Simulation summary

We ran r2SCAN on HSE06 geometries on a N–Ge defect pair (N_{O}–Ge_{Y}) in cubic yttria (Ia-3) (charge +3, spin 1/2, on the Y site with 6 O at a mean 2.28 Å, about C1 symmetry, nucleus: Y with 5 O at 2.16 to 2.28 Å, 3.27 Å from the atom with the most spin) (remark: the isotropic part lacks core polarization) and found that its ⁸⁹Y Fermi contact coupling a_iso is -0.44 MHz and its ⁸⁹Y dipolar hyperfine coupling constant T (A∥ = A_iso + 2T) is -0.36 MHz.